Computed values

Ta(110) at a terrace loading of 0.8 F/nm², etch step *TaOF + *F → TaOF2(g) (the Ta is an adatom, and takes F from the terrace), surface unit cell of 1.23 nm² / r²SCAN+rVV10 / Bader atomic charge of the reacting fluorine atom in the transition-state structure: -0.80 e
Ru diffusion along the Σ3 (112)[1-10] symmetric tilt grain boundary in fcc Cu / DFT (r2SCAN) (remark: this method missed its lab check) / Ru_Cu–V_Cu pair migration barrier along [11̄0]: 0.73 eV / Ru_Cu–V_Cu pair migration barrier along [111̄]: 1.06 eV / ruthenium interstitial or interstitialcy migration barrier in the [111̄] direction: 1.03 eV
antipolar orthorhombic (Pbca) HfO2 with Sr on 6.25% of the cation sites and compensating vacancies on 3.12% of the O sites, with the dopants filling adjacent cation planes in turn, normal to the polar phase's c axis, stress-free, Hf30Sr2O62 cell / DFT-PBEsol (remark: not checked against measurements) / shortest pseudocubic lattice parameter: 5.014 Å / intermediate pseudocubic lattice parameter: 5.097 Å / longest pseudocubic lattice parameter: 5.233 Å
fluorinated wurtzite ZnO(10-10), with 11.9 F per nm², ligand transfer F* + ZrCl4 → Cl* + ZrFCl3, which hands Cl to a top Zn atom (originally bonded to 4 F and 1 O), 1.34 nm² cell / RPBE//r²SCAN+rVV10 (remark: r2SCAN+rVV10 missed its lab check on barriers; a higher saddle may lie on the way; a more strongly bound state lies off this path; the surface is metastable, as it has a lower form) / effective activation energy Ea,eff (largest uphill climb from any state to a later one, desorption included): 0.25 eV
a-SiO₂ terminated by OH at an areal density of 4.1 nm⁻², band of the scissor of CH2 bonded to C and N (2 modes per cell) at the reacting site after the step O-H* + SiMe3(NC4H8) → O-SiMe2(NC4H8)* + CH4, 1.5 nm² supercell / rev-vdW-DF2 (remark: not checked against measurements; one small patch, and a learned potential made the glass; the product may have lower forms) / absolute IR intensity A per cell (E-field perpendicular to the surface): 0.8 km/mol
Si_Ga-substituted α-Ga₂O₃ (R-3c) at an Si fraction of 1.56% on the Ga site, 6.5×10²⁰ cm⁻³, periodic dopants in charge state q = 0, undoped lattice parameters from r2SCAN, w/o SOC / DFT (r2SCAN) (remark: the same calculation in HSE06 missed its lab check) / optical effective mass m*_opt from rigidly filling the undoped host's conduction band with as many electrons: 0.374 m0 / unscreened intraband plasma energy ħω_p of the dopant-free host with the Fermi level rigidly shifted to the same electron density: 1.55 eV
SiH₂Cl₂/SrO-terminated tetragonal SrTiO₃(001) (clean), molecular adsorption, coverage 0.83 nm⁻² / r²SCAN+rVV10 (remark: not checked against measurements; the real surface's reconstruction is left out; a bond of the surface opens) / adsorbate binding energy Eb (more negative = stronger binding): -3.06 eV
diamond-cubic Ge (space group Fd-3m), Sb on Ge's site next to a vacancy of Ge, at the measured lattice, charge 0, spin 1/2, about Cs symmetry / hybrid DFT (HSE06) / summed spin population Σρ(Ge): 0.98 electrons / summed spin population Σρ(Sb): 0.02 electrons
dissociation of Mo(NH₂)(HI)I₂* into Mo(NH₂)I₂* and HI* on Mo/N-terminated β-Mo₂N(001) / harmonic transition-state theory on r²SCAN+rVV10//rev-vdW-DF2 (remark: the same calculation in rev-vdW-DF2 missed its lab check on barriers; the program warned about an electronic state) / lg(k_rev/s⁻¹) at 300 °C, site-normalised, unit coverages: 6.9
RhO(hfac)/Rh(100), hfac: hexafluoroacetylacetonate / rev-vdW-DF2 / longest carbon-fluorine bond length in the adsorbate: 1.36 Å
gas-phase dissociative ionization e⁻ + Pt(CO)2(NMe3) → Pt(CO)2⁺ + NMe3 + 2 e⁻ / PBE0-D3(BJ)//ωB97X-D3(BJ) (remark: not checked against measurements) / Eth (thermochemical, 0 K): 9.66 eV
non-crystalline In₂O₃, In atom (bonded to 6 O; 2.62 Å from the defect) at interstitial H (charge -1; as a hydroxyl; nearest metals In at 2.5 Å, In at 2.6 Å, In at 2.8 Å, In at 2.9 Å and In at 3.0 Å) / HSE06 on r²SCAN geometries (remark: such values missed their lab check, which had only other elements; a learned potential made the glass; it may ionize in a larger cell; metals trap two of the electrons, and in HSE06 such forms are almost never as stable as charge +1; includes a lasting rearrangement of the glass) / ¹¹⁵In nuclear quadrupole coupling constant (C_Q): 152 MHz
a-InGaZnO₄ terminated by OH at an areal density of 6.9 nm⁻², band of the antisymmetric Si-Cl stretch of Cl bonded to Si (3 modes per cell) at the reacting site before the step O-H* + O-Si(SiCl3)Cl2* → (O)2Si(SiCl3)Cl* + HCl (earlier: Si2Cl6 binds at O-H and loses Cl as HCl; SiCl3 = trichlorosilyl), 1.2 nm² supercell / DFT-PBEsol (remark: not checked against measurements; one small patch, and a learned potential made the glass; rough, from few k-points) / integrated IR absorption intensity per cell, summed over both in-plane polarisations: 310 km/mol
amorphous phase of In-Ga-Zn-O with 3:2:1 cation stoichiometry, In atom (bonded to 5 O; 2.73 Å from the defect) at interstitial H (charge +1; as a hydroxyl; nearest metals Ga at 2.5 Å, In at 2.6 Å, In at 2.7 Å, In at 2.8 Å and In at 2.8 Å) / LAK on r²SCAN geometries (remark: such values missed their lab check, which had only other elements; a learned potential made the glass; the sign means little, as η is near 1) / ¹¹⁵In nuclear quadrupole coupling constant (C_Q): 212 MHz
AlN:Sr,Si (4.17 and 4.17 cat%, respectively), layered hexagonal structure with the layers fixed flat, σ = 0, single SQS configuration, Al₄₄Sr₂Si₂N₄₈ / DFT (r2SCAN) (remark: not checked against measurements) / energy relative to the wurtzite phase: 294.9 meV per formula unit
amorphous gallium-zinc oxide (5:1 Ga:Zn), O atom (bonded to 2 Ga and 1 Zn at 1.86 to 1.94 Å), pristine structure from quench run 3 / HSE06 on r²SCAN geometries (remark: such values missed their lab check; a learned potential made the glass) / oxygen-17 quadrupolar coupling C_Q: 4.60 MHz